Ga₄P₂AsSb [I-4], neutral Sb vacancy, 32-atom cell, from the pure elements by PBEsol → formation energy 2.8 eV
BaSrNb₂O₆ [Cmmm], neutral H interstitial, 30-atom cell, from the pure elements by PBEsol → formation energy 1.4 eV
LaCu2Ge2 [I4/mmm], neutral Ge vacancy, 25-atom cell, from the pure elements by PBE → formation energy 2.1 eV
ordered Sn₀.₅Ge₀.₅S₂ [P3m1], neutral Sn vacancy, 24-atom cell, from the pure elements by PBE+D3(BJ) → formation energy 3.4 eV
ordered AlP₀.₈As₀.₂ [Cm], neutral P vacancy (site 1 of 2), 30-atom cell, from the pure elements by PBEsol (remark: doubtful: it relaxed to a cell whose proportions differ from the given one's by over 8%) → formation energy 4.2 eV
ordered Ge₀.₂₅Si₀.₇₅O₂ [Cmmm], neutral O vacancy (site 1 of 3), 24-atom cell, from the pure elements by r2SCAN → formation energy 5.8 eV
MgCd₂ZnS₄ [P3m1], neutral S vacancy (next to 1 Mg and 3 Zn), 32-atom cell, from the pure elements by PBEsol → formation energy 3.9 eV
defect chalcopyrite zinc thiogallate [I-4], neutral S self-interstitial, 35-atom cell, from the pure elements by LAK (remark: doubtful: it includes the strain energy of another functional's geometry) → formation energy 2.8 eV
half-Heusler TiPtSn, neutral Pt vacancy, 24-atom cell, from the pure elements by r2SCAN → formation energy 3.9 eV
nevskite (BiSe) [P-3m1], neutral Se-on-Bi antisite (site 3 of 3), 36-atom cell, Bi-rich by PBE+D4 (remark: doubtful: it includes the strain energy of another functional's geometry) → formation energy 2.4 eV
sodium tetrathiotantalate [P-43m], neutral S vacancy, 32-atom cell, from the pure elements by PET-OMat-S (machine-learned potential) → formation energy 3.9 eV
In₂Ga₂S₃Se [P3m1], neutral Ga-on-In antisite defect (next to 1 In and 3 Se), under +1.5% of biaxial strain in the (0001) plane, 32-atom cell, from the pure elements by vdW-DF-cx (remark: doubtful: it includes the strain energy of another functional's geometry) → formation energy -0.3 eV
YGa₃ [P6₃/mmc], neutral Ga vacancy, 24-atom cell, Ga-rich by PBEsol → formation energy 1.4 eV
alpha-tungsten disilicide, neutral W vacancy, 27-atom cell, Si-rich by PET-OMAD-S (machine-learned potential) → formation energy 2.1 eV
Ge3Si [R-3m], neutral Ge-on-Si antisite, 72-atom cell, Si-rich by LDA (remark: doubtful: it includes the strain energy of another functional's geometry) → formation energy -0.1 eV
ordered In₀.₅Ga₀.₅N [P-4m2], neutral In vacancy, 32-atom cell, from the pure elements by PBE → formation energy 5.4 eV